Calculated properties

| Crystal | Symmetry | System | Functional | Remark | Result | expt. |
|---|---|---|---|---|---|---|
| CoFeNi | P3m1 | on the lattice of RuCoNi | HSE06 | doubtful: the cell isn't fully relaxed | DOS within ~0.2 eV of EF 0.519 states/eV per atom; spin polarisation near the Fermi level -55.97 %; maximum local spin moment 3.153 μ_B | - |
| IrLiSn₂ | Cmcm | - | r2SCAN | - | calculated band gap 0.00 eV | - |
| Ag₂MnSb₂Te₆ | C2/m | - | LDA | - | calculated band gap 0.00 eV | - |
| FeN₂Ti₇ | Fm3̄m | - | HSE06 | not the ground state; doubtful | formation energy per atom -0.80 eV/atom | - |
| Au₅Pt | P6̄2m | -3% uniaxial strain along [1-100], other dimensions held | PBEsol | doubtful | strain energy per atom 14.63 meV/atom | - |
| Mo₃Ru₅ | P4/mmm | - | HSEsol | - | lowest optical phonon frequency at Γ (imaginary shown as negative) 87.64 cm⁻¹ | - |
| Mn₃Ru₅ | I4/mmm | - | r2SCAN | not the ground state; doubtful | K0 192 GPa | - |
| MgY₂ | I4/mmm | +2.25% biaxial strain in the (100) plane | PET-OMat-S (machine-learned potential) | - | strain energy per atom 4.588 meV/atom; average in-plane stress (tensile positive) 1.079 GPa | - |
| Al₂Cu₂InSc₂Sn | Cmmm | - | LDA | - | DOS within ~0.2 eV of EF 0.466 states/eV per atom | - |
| O₄SiZn₂ | I4̄2d | - | r²SCANh | - | calculated lowest direct band-gap energy E_dir 4.375 eV | O4SiZn2 (willemite, R-3): band gap = 5.4 eV |
| AsCrZr | Pnma | on the lattice of ZrCrP | LDA | - | DOS within ~0.4 eV of EF 0.865 states/eV per atom; maximum local spin moment 1.372 μ_B | - |
| Co₃Ni₂Pt₂Ru | P4̄m2 | at 4 GPa | HSE06 | - | calculated band gap 0.00 eV | - |
| SnGeSe2 | C2 | - | PET-OMAD-S (machine-learned potential) | - | energy relative to the ordered C2/m structure -1.534 meV/atom | - |
| Ba4PTe2Br | I4/mmm | - | HSE06 | - | calculated lowest direct band-gap energy E_dir 1.654 eV; G_VRH 16.55 GPa; VRH-averaged elastic modulus E 41.70 GPa; c11 70.42 GPa; c12 11.11 GPa; c13 12.86 GPa | - |
| As₂Mo | C2/m | +2.4% biaxial strain in the (001) plane | LDA | - | DOS within ~0.2 eV of EF 0.449 states/eV per atom | - |
| LaAlF6 | Fm-3m | -2% uniaxial strain along [110] | AM05 | doubtful | mh* (harmonic average over directions) 5.491 m₀ | - |